DFT results

crystal	system	functional	remark	result
β-phase Si3N4(0001) with 6.0 NH2 and 6.0 NH per nm² and 2.7 HF per nm² adsorbed on it	1.50 nm² cell	HSE06//r2SCAN+rVV10	-	energy of the slab's highest occupied electronic state, with the vacuum level at zero -5.36 eV; lowest empty electronic level of the slab, measured from vacuum -0.71 eV
HF-dosed SiO2 (0001) surface (α-quartz, initially 9.7 geminal Si-OH per nm²) after adsorption of 1.4 HF per nm²	1.44 nm² cell	HSE06//r2SCAN+rVV10	-	energy of the slab's highest occupied electronic state, with the vacuum level at zero -8.89 eV; lowest empty electronic level of the slab, measured from vacuum -1.33 eV
amorphous HfO2 surface with an OH density of 6.7 nm⁻²	full inhibitor layer of butylamine (bound by BuNH2 + OH* → C4H10N* + H2O), 1.19 nm² cell, 4.2 molecules per nm²	r2SCAN+rVV10	one patch of a glass that a learned potential made; the full layer is unfavourable at 200 °C and 100 Pa	top of the occupied states of the slab on the absolute (vacuum) energy scale -4.71 eV; energy of the slab's lowest empty electronic level with the vacuum level at zero -1.03 eV
AlN(10-10) slab whose top Al atoms each carry one NH2 and whose top N atoms each carry one H	reaction N-AlMe(OiPr)* + N → N-AlMe(OCMe2)* + NH (hydrogen abstraction by a radical; following N-H* + AlMe2(OiPr) → N-AlMe(OiPr)* + CH4; the grafted Al is bonded to one N and one NH2 of the surface), 0.93 nm² cell	r2SCAN+rVV10	-	ε_HOMO of the starting slab relative to the vacuum level -5.24 eV; vacuum-referenced LUMO level of the slab prior to the reaction -1.06 eV; outward dipole moment of the cell at the transition state relative to the unreacted surface -0.19 e Å
Si0.5Ge0.5(100)-(2×1), with one Cl on each dimer atom	etch step (*Ge)2(*SiCl)GeCl + HCl(g) → (*Ge)2GeCl2 + *SiHCl (HCl breaking the Ge-Si dimer bond), at the Ge that starts bonded to Cl at 2.16, Ge at 2.44, Ge at 2.45 and Si at 2.47 Å, whose 2.47 Å bond breaks, 1.22 nm² cell	r2SCAN+rVV10	its k-points omit Γ, so the gap may be too wide; one random arrangement of the alloy	position of the slab's highest filled level prior to reaction, with the vacuum level set to zero -6.30 eV; E_LUMO − E_vac of the slab before reaction -4.82 eV
surface-fluorinated monoclinic HfO2(-111) (F coverage: 18.3 atoms/nm²)	in a rebuilt form of the surface, 1.31 nm² cell	r2SCAN+rVV10	the surface has many rebuilt forms, and lower ones may exist; the surface is metastable, as it has a lower form	energy of the slab's highest occupied electronic state, with the vacuum level at zero -9.90 eV; lowest empty electronic level of the slab, measured from vacuum -4.78 eV
Ge(110), with one H on each top Ge atom	etch step (*Ge)(*GeH)2GeH + HF(g) + HF(g) → (*Ge)(*GeH)2GeF + HF(g) + H2(g) (HF replacing H, with a second HF as the proton's relay), 1.36 nm² cell	r2SCAN+rVV10	its k-points omit Γ, so the gap may be too wide	position of the slab's highest filled level prior to reaction, with the vacuum level set to zero -4.97 eV; E_LUMO − E_vac of the slab before reaction -2.84 eV; position of the slab's highest occupied electronic level after the step and loss of any gaseous product (vacuum level set to zero) -5.18 eV
H:Si(100)-2×1 with both atoms of every dimer singly terminated	reaction Si-H* + Si2Cl6 → Si-Cl* + SiH(SiCl3)Cl2 (ligand's swap with surface hydrogen; SiCl3 = trichlorosilyl), 1.18 nm² cell	r2SCAN+rVV10	its k-points omit Γ, so the gap may be too wide	ε_HOMO of the starting slab relative to the vacuum level -5.26 eV; vacuum-referenced LUMO level of the slab prior to the reaction -3.56 eV; ε_HOMO of the product slab relative to the vacuum level after removal of any volatile product -5.46 eV